BaBrPSr (space group R3m) / r²SCAN / volume per atom 34.7 Å^3/atom
Br2PtS (space group P21/m), +1% biaxial strain in the (100) plane / HISS / calculated energy gap 2.48 eV
I6InNa2Y (space group R3) / HSE06 (remark: without LO-TO splitting) / top zone-centre optical mode 161 cm^-1
NbPtSi2 (space group P4/nmm) / r²SCAN (remark: without LO-TO splitting) / top zone-centre optical mode 359 cm^-1
FeRu3Sc4 (space group Im-3m) / r²SCAN / average DOS within approximately ±0.4 eV of the Fermi level 0.863 states/eV per atom / spin polarization around the Fermi energy -43.69 % / isotropic shear modulus μ (Hill approximation) 10.59 GPa / modulus of elasticity (Hill average) 31.03 GPa / maximum zone-centre phonon frequency ω_max of the modelled cell 286.3 cm^-1 / largest local spin magnetic moment μ_spin 2.806 Bohr magnetons
CdPb2Se4Sn (space group Pm) / MACE-MPA-0 (machine-learned potential) (remark: without LO-TO splitting) / top zone-centre optical mode 175 cm^-1
HgMn3S2Te2 (space group Cm) / HSE06 / calculated energy gap 1.06 eV
ordered In0.75Al0.25Bi (space group Pm) / PBEsol / wavenumber of the lowest-lying optical phonon at the Brillouin zone centre (negative if imaginary) 15.10 cm^-1